Computed values

Task: estimate the r²SCAN+U result for Sr2VCl6 (space group P2_1/c) (remark: without scattering by spins).
Answer: κL along a at 300 K (BTE, r2SCAN+U) 0.81 W/m·K, κ_lat,b (300 K, BTE, r²SCAN+U) 1.14 W/m·K, phonon thermal conductivity in the c direction at 300 K from the BTE with r2SCAN+U force constants 0.85 W/m·K, lattice thermal conductivity along the most conductive direction at 300 K (BTE, r2SCAN+U) 1.14 W/m·K and average κL at 300 K without isotope scattering (r2SCAN+U, phonon BTE) 0.95 W/m·K